Within HSE, the hydrogen interstitial in ferroelectric orthorhombic hafnium oxide (ground-state configuration in each charge state) (remark: not checked against measurements) is found to have a change in charged-state formation energy at E_F = VBM, q = -1, hydrostatic ΔV/V = -1.5% of 68 meV, a change in charged-state formation energy at E_F = VBM, q = -1, hydrostatic ΔV/V = +1.5% of -62 meV, a strain-induced shift in formation energy under -2% in-plane biaxial strain on (001), q = -1, E_F = E_VBM of -12 meV, a strain-induced shift in formation energy under +2% in-plane biaxial strain on (001), q = -1, E_F = E_VBM of -62 meV, a ΔE_f (q = -1, E_F = E_VBM) at -1% strain under uniaxial stress along [100] of -38 meV and a ΔE_f (q = -1, E_F = E_VBM) at +1% strain under uniaxial stress along [100] of 34 meV.